When β-Ga2O3 (C2/m) with Bi on 1.67% of the Ga sites (6.3×10²⁰ cm⁻³) (periodic array of neutral dopants, site beside 6 O, at the undoped r2SCAN lattice, site symmetry m) is calculated with r2SCAN (remark: not checked against measurements), the mean nearest-neighbour distance of bismuth is 2.292 Å, the smallest first-neighbour distance around bismuth is 2.220 Å, the longest Bi nearest-neighbor bond length is 2.364 Å, the Bi off-center displacement is 0.19 Å and the mean nearest-neighbour distance at the substitution site in the pristine host is 1.998 Å.